Simulation summary

r2SCAN gives rhombohedral NaYIn2Br6 (space group No. 146) (shear strain of +3.6% between the [0001] and [11-20] directions) (remark: without LO-TO splitting) a highest zone-center phonon frequency of 193 cm-1.

PBEsol predicts that orthorhombic MgCd2Sc6Zn3 (space group No. 65) has a longitudinal speed of sound in a polycrystal of 4.992 km/s, a transverse speed of sound in a polycrystal of 2.772 km/s and an elastic Debye temperature of 340.2 K.

PET-OMAD-S (machine-learned potential) predicts that Ni3Sn (space group P63/mmc) (+1.6% biaxial strain in the (0001) plane) has a lowest optical phonon at the zone centre (negative if imaginary) of 93.34 cm⁻¹.

BEEF-vdW gives monoclinic Al2GaPO7 (space group No. 8) a mean electron effective mass of 0.44 m_e.

N12 gives tetragonal Ga4SbAsBi2 (space group No. 82) a formation energy of -0.1 eV/atom.

AM05 predicts that orthorhombic MgMn2Au2Sn (space group No. 44) (remark: not the ground state; doubtful: it includes the strain energy of another functional's geometry) has an energy of mixing from MgMn4Sn and MgAu4Sn in the F-43m structure of 72.27 meV/atom.

r2SCAN predicts that monoclinic SrHfNb2O8 (space group No. 12) has a calculated band gap of 4.6 eV.

PBEsol gives rhombohedral Sr2AuAs (space group No. 166) a volume of 31 Å³/atom.

LDA gives hexagonal LaCuSb (space group No. 194) a formation energy of -0.8 eV/atom.

r2SCAN+SOC predicts that orthorhombic Ir2In2B (space group No. 71) has a density of states within about 0.2 eV of the Fermi level of 0.307 states/eV per atom.

r2SCAN predicts that Al5AsSb4 (space group R3m) (at 1.5 GPa) has a lattice constant a of 4.268 Å, a lattice constant c of 52.31 Å, a density of 4.207 g/cm³, a mean distance to the nearest neighbour of 2.588 Å, a shortest distance from As to its first shell of neighbours of 2.452 Å and a longest distance from As to its first shell of neighbours of 2.560 Å.

PBEsol predicts that orthorhombic Ca2IrRhN2 (space group No. 47) has a lowest optical phonon at the zone centre (negative if imaginary) of 83.16 cm⁻¹.